When the initial uptake of tetraisopropoxohafnium with no inhibitor on clean W(110) vs. a-Si$_3$N$_4$ bearing 4.3 NH$_2$/nm² and 4.3 NH/nm² (precursor at 10 Pa) is calculated with transition-state theory on rev-vdW-DF2//r²SCAN+rVV10 (no better than guessing on published processes) (remark: this method missed its lab check on sticking probabilities; first steps on ideal surfaces, not a film's selectivity; one patch of a glass that a learned potential made; the slab has a lower form; this approach missed its lab check on selectivity; uptake on W(110) may be too high), the log10 of the relative uptake rate on W(110) versus Si$_3$N$_4$ at 150 °C is 0.1, the log10 of the relative uptake rate on W(110) versus Si$_3$N$_4$ at 250 °C is 1.6 and the log10 of the relative uptake rate on W(110) versus Si$_3$N$_4$ at 350 °C is 2.9.